Simulation summary

Calculations on Hf2N2Te (P-3m1, no. 164) with r2SCAN yield a theoretical density of 10.41 g/cm^3, an E_coh of 6.54 eV atom⁻¹ and a DOS(EF) of 0.10 per eV per atom.
Calculations on GaAlGeSiAs2 (Pmn21) with an optimally tuned hybrid with spin-orbit coupling yield a computed energy band gap of 1.59 eV.